formula	symmetry	system	method	result
PtTm₂O₂Se₂Cl₂	P3̄m1	temperature: 300	r2SCAN+rVV10	lattice thermal conductivity along the most conductive direction at 300 K (dispersion-corrected r2SCAN) 39.4 W/(m K); mean κ_lat at 300 K with no phonon–isotope scattering (r2SCAN phonon BTE) 27.80 W/(m K); Γ_4ph/Γ_total of heat-carrying phonons at 300 K (r2SCAN, BTE) 5 %; phonon mean free path at which the normalized cumulative κ_L reaches 0.5 (BTE with r2SCAN, T = 300 K) 126.1 nm; lattice thermal conductivity κ_a at 300 K from r2SCAN BTE calculations 39.37 W/(m K); BTE-calculated b-direction phonon thermal conductivity κ_ph at 300 K in r2SCAN 39.37 W/(m K)
ZnCsP	P6̄m2	-	r2SCAN+rVV10	density ρ 4.59 g/cc; E_hull (compound itself excluded from the hull) -82 meV atom⁻¹; cohesive energy of the solid 2.56 eV/atom
Y3GaS6	Cmc21	-	r2SCAN	volume 22.9 A^3/atom
TlHF₂	I4/mcm	-	DD-r2SCANH with spin-orbit coupling	theoretical band-gap energy 6.01 eV